1. ZnNi3Ca2As4 (P-4m2): r2SCAN meta-GGA quadrupole coupling size (Zn) 0.644 MHz, highest NQR line (Zn) 0.193 MHz
2. TiTa2Al (P4/mmm): r2SCAN meta-GGA quadrupole coupling size (Ta) 719 MHz, highest NQR line (Ta) 151 MHz, field gradient Vzz (Al) -0.93 ×10²¹ V/m², field gradient's asymmetry (Al) 0.00, quadrupole coupling size (Al) 3.30 MHz, highest NQR line (Al) 0.989 MHz
3. MnPtAl (P63/mmc): r2SCAN meta-GGA quadrupole coupling size (Al) 11.3 MHz, highest NQR line (Al) 3.40 MHz
4. SrZnSe2O6 (P21/c): r2SCAN meta-GGA quadrupole coupling size (Zn) 12.4 MHz, highest NQR line (Zn) 3.32 MHz